Calculated properties

PBEsol run on Ca1 Hf1 O5 Si1 (space group C2/c) finished: formation enthalpy = -3.26 eV per atom
PET-MAD-S 1.6+D3(BJ) (machine-learned potential) run on In1 S2 Sc1 (space group R-3m) finished: formation enthalpy = -1.59 eV per atom
SCAN+rVV10 run on Al1 Ga1 In1 P3 (space group Cc) finished: formation enthalpy = -0.49 eV per atom
AM05 run on Ba2In3Ge (space group R-3m) finished: formation enthalpy = -0.46 eV per atom
HSE06 run on Ag2 Ga1 In1 Se4 (space group I-42m) finished: formation enthalpy = -0.55 eV per atom
PBEsol run on Al6 Co2 Ir1 Ti3 (space group Cmmm) (remark: doubtful: it relaxed to a cell whose proportions differ from the given one's by over 8%) finished: formation enthalpy = -0.55 eV per atom
PET-MAD-S 1.6 (machine-learned potential) run on Bi3 Ga4 P1 (space group R3m) finished: formation enthalpy = -0.05 eV per atom
HSE06 run on Ag1 F6 Na1 Pt1 (space group P312) finished: formation enthalpy = -1.77 eV per atom
rMS-RPBEl run on Hf1 Mo2 N4 Nb1 (space group P2/m) (remark: doubtful: it includes the strain energy of another functional's geometry) finished: formation enthalpy = -0.66 eV per atom
r2SCAN+SOC run on Cd2 Cu4 S3 Se3 (space group P3m1) finished: formation enthalpy = -0.33 eV per atom
rVV10 run on Cd1 P2 (space group P-3m1) finished: formation enthalpy = 0.07 eV per atom
PBEsol run on Ba1 Ge2 Si1 Zn1 (space group I4mm) finished: formation enthalpy = -0.35 eV per atom
r2SCAN+D3(BJ)-ATM run on Cl4 Rb3 Tl1 (space group I4/mmm) finished: formation enthalpy = -2.01 eV per atom
r²SCAN run on La1 Sn2 (space group I4_1/amd) finished: formation enthalpy = -0.62 eV per atom
HSE06 run on MgSO4 (space group I-4) finished: formation enthalpy = -2.02 eV per atom [measured: MgSO4 (orthorhombic): formation enthalpy = -1284.9 kJ/mol (298 K)]
LDA run on Ge1 O4 Pb2 (space group P1) finished: formation enthalpy = -1.38 eV per atom